Computed values

(0001) face of beta-Si$_3$N$_4$ carrying 6.0 NH$_2$ sites and 6.0 NH sites per nm², band of the antisymmetric Hf-N stretch of NH2 bonded to Hf (mixed with the motion of the slab's own bonds; the higher in wavenumber of 2 such; one mode per cell) at the reacting site after the step N-H* + N-Hf(NH2)3* → (N)2Hf(NH2)2* + NH3 (earlier: HfCl4 binds at N-H and loses Cl as HCl, then NH3 replaces the grafted group's Cl with NH2, releasing HCl (three times)), A$_{cell}$ = 1.5 nm²
functional: r2SCAN+rVV10
remark: not checked against measurements; the product may have lower forms; less sure, as it couples to atoms that were held
integrated IR absorption intensity per cell, polarised along the surface normal: 2.3 km/mol

InGaZnO$_4$ quenched into the amorphous state at 3 K ps⁻¹, O atom (neighbours Zn at 2.03 Å (which has 5 O), In at 2.11 Å (5 O), In at 2.19 Å (6 O), Zn at 2.21 Å (5 O)), undefected host, quenched structure no. 5, broadening width 1 eV, energies corrected to reproduce the experimental peak in ZnO
functional: r2SCAN with half a core hole
remark: not checked against measurements; a learned potential made the glass
O K-edge XAS peak cross-section (1st of 3 peaks): 1.02 Mb
O K-edge XANES peak height (absolute cross section, 2nd of 3 peaks): 1.12 Mb
O K-edge absorption cross section at the 3rd of 3 peaks: 0.39 Mb

gaseous MoCl5(NCO), name: pentachloro(isocyanato)molybdenum
functional: binary-encounter-Bethe (BEB) theory on G0W0 levels//ωB97X-D3(BJ)
remark: not checked against measurements
total electron impact ionisation cross-section at 12 eV: 0.516 Å²
total electron impact ionisation cross-section at 15 eV: 3.72 Å²
total electron impact ionisation cross-section at 20 eV: 10.0 Å²
total electron impact ionisation cross-section at 30 eV: 18.5 Å²
total electron impact ionisation cross-section at 50 eV: 25.3 Å²
total electron impact ionisation cross-section at 70 eV: 26.6 Å²

cubic boron nitride, Mg–vacancy defect pair (Mg$_\text{B}$–Va$_\text{B}$), charge -1, spin 1/2, about C1 symmetry, nucleus: B with 4 N at 1.53 to 1.58 Å, 1.53 Å from the atom with the most spin
functional: r2SCAN on HSE06 geometries
remark: the ground state is unsure; in a test radical the isotropic part was over 25% off the all-electron value
¹¹B Fermi contact term A$_{iso}$: -18.2 MHz
dipolar hyperfine coupling T of ¹¹B (A∥ = a$_{iso}$ + 2T): 2.64 MHz